We ran hybrid DFT (HSE06) on Li1 S1 Te2 Zr2 (R-3m) and found that its formation energy from the elements is -1.3 eV/atom.

When Ag1 S3 Se4 Si1 Sm3 (P63) is calculated with r2SCAN+rVV10, the formation energy from the elements is -1.6 eV/atom.

When Chevrel phase LiMo6S8 is calculated with DFT (PBEsol), the formation energy from the elements is -0.9 eV/atom.

We ran DFT (r2SCAN) on TiGa3 (I4/mmm) and found that its formation energy from the elements is -0.4 eV/atom.

When Lu2Pd2Sn (P4/mbm) is calculated with DFT (r2SCAN), the formation energy from the elements is -0.9 eV/atom.

When H1 N1 Sc2 (R-3m) is calculated with DFT (r2SCAN), the formation energy from the elements is -1.3 eV/atom.

When LaAg2GaS4 (I-42m) is calculated with hybrid DFT (HSE06), the formation energy from the elements is -1.1 eV/atom.

We ran DFT (r2SCAN) on P1 Re1 (Pnma) and found that its formation energy from the elements is -0.3 eV/atom.

When Sn5 Sr1 (Immm) is calculated with DFT (r2SCAN), the formation energy from the elements is -0.2 eV/atom.

When C1 N2 Pb1 (C2/m) is calculated with r2SCAN+rVV10, the formation energy from the elements is 0.0 eV/atom.

We ran DFT (PBEsol) on Ag2 Ho1 Tl1 (Fm-3m) and found that its formation energy from the elements is -0.3 eV/atom.

We ran DFT (r2SCAN) on As1 Ca2 (R-3m) and found that its formation energy from the elements is -1.0 eV/atom.

When Al2 O4 Sn1 (Ama2) is calculated with r2SCAN+rVV10, the formation energy from the elements is -2.7 eV/atom.

When N1 Ni1 Zr3 (Cmcm) is calculated with r2SCAN+rVV10, the formation energy from the elements is -1.1 eV/atom.

When Ag1 In1 (R-3m) is calculated with DFT (r2SCAN), the formation energy from the elements is 0.0 eV/atom.

We ran hybrid DFT (HSE06) on Co1 F5 Li3 (P3) and found that its formation energy from the elements is -2.9 eV/atom.

We ran DFT (r2SCAN) on Ba1 O10 Sc2 Si3 (P21/m) and found that its formation energy from the elements is -3.4 eV/atom.

When LiBiO3 (R3c) is calculated with DFT (r2SCAN), the formation energy from the elements is -1.3 eV/atom.

We ran DFT (r2SCAN) on Be2 Pt1 Ru1 (Fm-3m) and found that its formation energy from the elements is -0.5 eV/atom.

We ran DFT (r2SCAN) on Mn2 S1 Se1 (P4/nmm) and found that its formation energy from the elements is -1.0 eV/atom.

When Mg1 Na2 Sn1 Te4 (I-4) is calculated with r2SCAN+rVV10, the formation energy from the elements is -0.7 eV/atom.

When Ba2MgCdTe4 (Pmc21) is calculated with DFT (r2SCAN), the formation energy from the elements is -1.4 eV/atom.

In the lab, AgCl (Fm-3m) shows a formation enthalpy of -127 kJ/mol, or -0.658 eV/atom (298 K). We ran PBE0 on rock-salt AgCl (Fm-3m) and found that its formation energy from the elements is -0.6 eV/atom.

We ran r2SCAN+rVV10 on Ir2 Se4 Zn1 (Fd-3m) and found that its formation energy from the elements is -0.5 eV/atom.